DFT results

Task: estimate the r2SCAN+rVV10 result for LiScSe2 (R-3m).
Answer: change of the mean refractive index with pressure 19.44 10⁻³ per GPa, largest stress-optic coefficient 10.39 per TPa, largest acousto-optic figure of merit for longitudinal sound 30.31 10⁻¹⁵ s³/kg and largest Brillouin figure n⁷p²/ρv 875 10⁻⁹ m² s/kg

Q: What does r²SCAN give for zinc-blende CdTe (#216)?
A: The energy of formation is -0.6 eV per atom.
Experiment gives it a formation enthalpy of -0.479 eV/atom (single crystal, 298 K).